Compound; Symmetry; Case; Functional; Largest Ni–ligand distance in the first coordination shell [Å]; εzz (z normal to the (001) plane) [%]
nickel tin antimonide Ni3Sn2Sb2; Cm; (001) plane strained biaxially by -0.8%; PBEsol; 2.826; 0.776